{"compound": "hydroxylated α-cristobalite SiO2(101) (single silanols, 4.9 OH/nm²)", "system": "band of the torsion of OH bonded to Si (mixed with the bend of MoH bonded to two N and O; the 2nd highest in wavenumber of 3 such; one mode per cell) at the reacting site after the step O-Mo(NMe2)3* → O-MoH(NMe2)2* + MeN=CH2 (earlier: Mo(NMe2)4 binds at O-H and loses NMe2 as HNMe2), 1.6 nm² supercell", "method": "PBEsol", "remark": "not checked against measurements; the product may have lower forms; rough, from few k-points", "in-plane infrared intensity Ix + Iy per cell [km/mol]": 17}